Simulation summary

amorphous SiO2 surface model (OH coverage = 4.1 nm⁻²), band of the bend of OH bonded to Si (mixed with the motion of the slab's own bonds; the lower in wavenumber of 2 such; one mode per cell) at the reacting site before the step O-H* + SiHCl3 → O-SiHCl2* + HCl, 1.5 nm² surface cell / r2SCAN+rVV10 (remark: not checked against measurements; one small patch, and a learned potential made the glass; less sure, as it couples to atoms that were held) / infrared intensity (per cell, field normal to the surface): 20 km/mol